Calculated properties

DFT-r2SCAN gives Cl at the (20$\bar{2}$1)[1$\bar{2}$10] symmetric tilt grain boundary of hcp Ru (solute on the Ru site 1.3 Å away from the interface plane, boundary area of 0.72 nm² per solute atom) (remark: this method missed its lab check) a segregation energy from a substitutional site in bulk Ru (negative if bound) of -1.18 eV.